{"formula": "SrAlBi", "sg": "Pnma, no. 62", "xc": "r2SCAN+rVV10", "real part of the dielectric function at 633 nm": 12, "ε″(633 nm)": 19}